ωB97M-V/SMD//B3LYP-D4 run on transition state 2 of the aqueous-phase Al(OH)2(H2O)-PH2 + HF reaction (Al–P scission, cluster model of AlP), 3 further explicit waters, etchant at 1 mol/L, a path on which the metal first binds the new group; at this point: H transfer finished: Al-P Wiberg bond order (bond to the leaving group) = 0.67, intrinsic atomic orbital charge on the central Al = 1.43 e, intrinsic atomic orbital charge on the leaving P = -0.11 e
HSE06 on r2SCAN geometries run on amorphous In-Ga-Zn oxide (In:Ga:Zn = 1:3:6), O atom (bonded to 2 Ga and 2 Zn; 3.03 Å from the defect) at an O vacancy (charge 0; the missing O was bonded to 2 Ga and 2 Zn; nearest metals Ga at 1.5 Å, Zn at 1.6 Å, Zn at 2.3 Å, Ga at 2.7 Å and Ga at 3.5 Å) (remark: such values missed their lab check; a learned potential made the glass) finished: quadrupole coupling C_Q of ¹⁷O = -2.58 MHz
r²SCAN run on amorphous multicomponent oxide with In, Ga and Zn cations in a mole ratio of 3:2:1, O atom (bonded to 2 In and 1 Ga; 3.16 Å from the defect) at an O vacancy holding one H (charge +1; as H on metal; the missing O was bonded to 3 In and 1 Ga; nearest metals In at 2.1 Å, In at 2.3 Å, In at 2.3 Å, Ga at 2.4 Å and Ga at 3.7 Å) (remark: not checked against measurements; a learned potential made the glass; without the cell's charged background, about 0.2 eV higher per unit of positive charge; with the core hole its sign may differ) finished: initial-state O 1s binding-energy shift (relative to its element's mean in the defect-free film) = -0.47 eV, initial-state O 1s binding-energy shift (relative to the same atom without the defect) = 0.15 eV
LAK on r2SCAN geometries run on non-crystalline In-Ga oxide of metal composition In:Ga = 3:1, In atom (bonded to 6 O; 3.90 Å from the defect) at an O vacancy holding one H (charge +1; as H on metal; the missing O was bonded to 3 In and 1 Ga; nearest metals In at 2.1 Å, Ga at 2.2 Å, In at 2.2 Å, In at 2.5 Å and In at 3.4 Å) (remark: such values missed their lab check, which had only other elements; a learned potential made the glass; the sign means little, as η is near 1) finished: quadrupole coupling C_Q of ¹¹⁵In = -186 MHz
r2SCAN ΔSCF on r2SCAN+rVV10 geometries run on bare α-quartz SiO2(0001), closed by siloxane bridges, Cl atom (bonded to Al; one of 3 alike) of intact adsorbed AlCl3, coverage 0.70 per nm² (remark: not checked against measurements) finished: core-level Cl 2p3/2 binding-energy shift (relative to Cl bonded to Al in gaseous AlCl3) = -1.93 eV, initial-state part of the Cl 2p3/2 shift (relative to Cl bonded to Al in gaseous AlCl3) = -1.16 eV, final-state (screening) part of the Cl 2p3/2 shift (relative to Cl bonded to Al in gaseous AlCl3) = -0.77 eV
B3LYP-D4/C-PCM with no outer waters run on aqueous [Rh(NH3)5(H2O)]³⁺, octahedral, singlet finished: highest harmonic wavenumber = 3792 cm-1
r²SCAN run on GaN, Li_{Ga}–Mg_{Ga} center, lowest-energy structure taken separately for each charge (remark: not checked against measurements) finished: lowest principal value of the elastic dipole (positive if it expands the crystal) (charge -1, Fermi level at the valence band top) = 3.6 eV, middle principal value of the elastic dipole (positive if it expands the crystal) (charge -1, Fermi level at the valence band top) = 5.9 eV, highest principal value of the elastic dipole (positive if it expands the crystal) (charge -1, Fermi level at the valence band top) = 8.4 eV
optB88-vdW on rev-vdW-DF2 geometries run on bare (10-10) surface of AlN, ordered monolayer of the thiol C10H5F17S (R-SH → RS* + H*, R = 1H,1H,2H,2H-perfluorodecyl, H* on a surface anion), surface density 2.16 molecules per nm², 1 in each cell (remark: this kind of calculation missed its lab check; such changes were mostly too negative) finished: change in work function on coating (the step in the vacuum level, with no band bending) = -0.62 eV